DFT results

GeSiO4 (space group P3121), (01-12) surface | r²SCAN | surface formation energy: 1.02 J m⁻²
rhombohedral SnTi3Y4O14(10-11) surface (space group R-3m) | r²SCAN | surface formation energy: 1.31 J m⁻²